Compound  Space group  measured  Theory  Result
TbPtSn  P-62m  -  DFT-PBE  mass density 11.83 g cm⁻³; decomposition energy (negative if stable) -134 meV atom⁻¹; D(EF) 0.33 per eV per atom
SmNiZn  No. 189  -  DFT-PBE  mass density 8.10 g cm⁻³; decomposition energy (negative if stable) -16 meV atom⁻¹; D(EF) 0.74 per eV per atom
RbTl2VO4  P21/m  -  r²SCAN+rVV10  mass density 6.54 g cm⁻³; E_coh 4.66 eV per atom
ZrFe6Co4Zn  No. 115  -  DFT-PBE  mass density 8.20 g cm⁻³; decomposition energy (negative if stable) 67 meV atom⁻¹; E_coh 4.81 eV per atom; D(EF) 0.56 per eV per atom
LiBaPt3Ga  No. 38  -  DFT-r2SCAN  mass density 11.77 g cm⁻³; E_coh 4.65 eV per atom; D(EF) 0.33 per eV per atom
AgMnSi2O6  No. 15  -  DFT-r2SCAN  mass density 4.76 g cm⁻³; decomposition energy (negative if stable) 103 meV atom⁻¹; E_coh 5.56 eV per atom
LiCoO2  I-42d  LiCoO2 (α-NaFeO2 type, R-3m): density 5.2 g/cm³ (theoretical (fully dense) value)  r²SCAN+U  mass density 3.78 g cm⁻³; decomposition energy (negative if stable) 162 meV atom⁻¹
Cs3As2Cl9  No. 164  -  r²SCAN+rVV10  mass density 3.49 g cm⁻³; decomposition energy (negative if stable) -53 meV atom⁻¹; E_coh 3.05 eV per atom